First-principles data

transition-state theory on HSE06-D3(BJ)//r2SCAN+rVV10 gives the reaction O-H* + MoO2Cl2 → O-MoO2Cl* + HCl at a full inhibitor layer of benzotriazole (bound by benzotriazole + OH* → C6H4N3* + H2O; 2.1 per nm²) on amorphous SiO2 film surface with an areal OH density of 4.1/nm² (in-plane cell area 1.45 nm², pressure of the gas 10 Pa) (remark: not checked against measurements; one patch of a glass that a learned potential made; the slab has a lower form; with estimated vibrations) an Arrhenius activation energy referenced to the adsorbed state at 400 °C of 1.41 eV, a base-10 logarithm of the unimolecular rate constant from the adsorbed state in s⁻¹ at 400 °C of 2.6, a log10 of the back-reaction rate constant in s⁻¹ at 400 °C of 9.4, a kB T² d ln k_des/dT for the gaseous product at 400 °C of 0.42 eV, a base-10 logarithm of the product desorption rate constant in s⁻¹ at 400 °C of 11.9 and a log10 of the fraction of impinging molecules that react at 400 °C of -5.6.